crystal & symmetry & system & method & remark & ⁹⁵Mo Fermi contact coupling [MHz] & molybdenum-95 axial hyperfine coupling b (A∥ = a + 2b) [MHz] \\
\hline
alpha-Al2O3 & R-3c & Mo on Al's site, charge +1, spin 1, about C1 symmetry, nucleus: Mo with 6 O at 1.94 to 2.05 Å, part of the defect and with the most spin & r2SCAN on HSE06 geometries & transition-metal guests' couplings missed their lab check; the orbital term is left out, and may be large & 84.6 & -12.3 \\